{"compound": "Al4GeO8", "space_group": "C2/m, no. 12", "system": "(001) face, 22.7 Å film", "method": "DFT-PBEsol", "CBM depth below vacuum [eV]": 4.55}
{"compound": "rock-salt KCl", "system": "(110) face, 15.8 Å film", "method": "DFT-PBE", "CBM depth below vacuum [eV]": 1.44, "experimental value": "KCl (Fm-3m): electron affinity = 0.4 eV"}